| compound | space group | system | method | lowest optical phonon at the zone centre (negative if imaginary) [cm⁻¹] |
|---|---|---|---|---|
| NbAl2 | I4/mmm | P = 6 GPa | GGA-PBE | 231.3 |